First-principles data

| Crystal | Space group | System | Method | Remark | log10 of the free hole concentration in cm⁻³ at 700 K | Fermi level relative to the VBM at 700 K [eV] |
|---|---|---|---|---|---|---|
| Hg1 Mg1 Se2 | I-42d, No. 122 | put: acceptor, on: anion, density: 19, kelvin: 700, level: hse06-edges | py-sc-fermi, on r2SCAN's energies with HSE06's band edges | - | 13.0 | 1.01 |
| cubic indium germanate | - | put: acceptor, on: cation, density: 19, kelvin: 700, level: hse06-edges, depth: 1.3 | py-sc-fermi, on r2SCAN's energies with HSE06's band edges | with a chosen level of 1.3 eV | 8.7 | 1.81 |